First-principles data

Crystal  Case  Theory  Remark  Length of the C–Al bond formed in the reaction, in the product geometry [Å]
amorphous Al2O3 with 7.2 F/nm²  ligand transfer F* + Zn(CH3)2 → CH3* + ZnF(CH3), which hands CH3 to a top Al atom (originally bonded to 2 O and 2 F), lateral cell area of 1.11 nm²  r2SCAN+rVV10  one patch of a glass that a learned potential made; the surface is metastable, as it has a lower form  1.92